Simulation summary

- SnGe [C2/m], biaxially strained by +2.25% in the (001) plane, cell otherwise fixed: r2SCAN meta-GGA Fermi-level density of states 0.484 states/eV per atom
- Mg3ZnSn2O8 [R-3m], +1.6% uniaxial strain along [0001]: DFT (PBEsol) elastic strain energy 1.922 meV/atom, applied uniaxial stress (σ > 0 for tension) 3.616 GPa
- Y2OTe2 [P-6m2], +1% [0001] uniaxial strain: r2SCAN meta-GGA average Poisson strain -0.119 %
- HfTiGe2 [Pmma], +1.5% (001) biaxial strain: LAK theoretical Eg 0.0 eV